Simulation summary

We ran HSE06 on Ge4Se4SnTe in R3m ((0001) in-plane biaxial strain of +1.5%, no out-of-plane cell relaxation) and found that its calculated minimum vertical band gap is 0.796 eV, its E_strained − E_unstrained is 4.032 meV atom⁻¹ and its mean in-plane normal stress in the tension-positive convention is 1.666 GPa.

When MgHg4Se4Te in I-4m2 (+1.2% biaxial strain in the (001) plane) is calculated with r2SCAN, the unit-cell parameter a is 4.476 Å, the lattice constant c is 30.10 Å, the crystal density is 6.996 g cm⁻³, the nearest-neighbor distance averaged over all atoms is 2.677 Å, the d_min(Se–first shell) is 2.596 Å and the maximum first-shell Se–neighbour separation r_max is 2.697 Å.

When CuGeInS4 in I-4 ((100) in-plane biaxial strain of +3%, no out-of-plane cell relaxation) is calculated with r2SCAN (remark: without LO-TO splitting), the ω_max(Γ) is 364 cm⁻¹.

When face-centered cubic zinc is calculated with optB88-vdW (remark: doubtful), the ⟨vF⟩ is 14.46 10⁵ m/s.